ZnPb₃Se₄ in Pm3̄m, #221 | HISS (remark: doubtful: the cell and its end members may not have kept one structure) | formation energy referenced to the Fm3̄m phases of PbSe and ZnSe 126.5 meV/atom